Calculated properties

Ir2Ni5Ga(1 1 0) surface (Fmmm, No. 69), film 10.4 angstroms in thickness by HSE06 (remark: doubtful: it includes the strain energy of another functional's geometry) -> surface energy per unit area 2.0 J m⁻²
Rh3Ge2 (P-3m1), neutral H interstitial, 30-atom cell, Ge-rich by optB88-vdW (remark: doubtful: it includes the strain energy of another functional's geometry) -> formation enthalpy 0.6 eV